We ran transition-state theory on optB88-vdW//r2SCAN+rVV10 on the reaction MoCl5 → MoCl4* + Cl* (opening one of the surface's Si-O bonds) on amorphous SiO2 bearing 4.1 fluorine atoms per square nanometer (1.45 nm² cell, gas at 10 Pa) (remark: r2SCAN+rVV10 missed its lab check on sticking probabilities; one patch of a glass that a learned potential made; the slab has a lower form; with estimated vibrations) and found that its base-10 logarithm of the unimolecular rate constant from the adsorbed state in s⁻¹ at 250 °C is -0.9.
We ran transition-state theory on rev-vdW-DF2//r2SCAN+rVV10 on the reaction Mo(PhEt)2 → Mo(PhEt)* + PhEt (Mo(PhEt)2 = bis(ethylbenzene)molybdenum) at a full inhibitor layer of acetic acid (bound by AcOH + NH2* → C2H3O2* + NH3; 4.3 per nm²), less one molecule per cell, on a-Si3N4 surface bearing 4.3 NH2 groups and 4.3 NH groups per nm² (1.16 nm² cell, gas at 10 Pa) (remark: not checked against measurements; from a constrained structure, not a true saddle; its edge-sharing tetrahedra may be unusually reactive; one patch of a glass that a learned potential made; the slab has a lower form; the true top may be higher; with estimated vibrations) and found that its base-10 logarithm of the unimolecular rate constant from the adsorbed state in s⁻¹ at 250 °C is -8.1.